{"formula": "theta-Al2O3", "sg": "C2/m", "case": "N substitutional on O complexed with a H interstitial defect, in its lowest form at each charge", "xc": "HSE", "remark": "the pair may not be bound; not checked against measurements", "relaxation volume in charge state +2 with the Fermi level at the valence band maximum [Å³]": 6.7, "defect relaxation volume in charge state +2 at EF = E_CBM [Å³]": 21.3, "∂E^f/∂ε_biax, (001) plane, tensile ε > 0, q = +2, EF = VBM [meV/%]": -297, "strain sensitivity of the charged-state formation energy at the VBM, q = +2, uniaxial tensile stress along [100], signed per unit tensile strain [meV/%]": -156}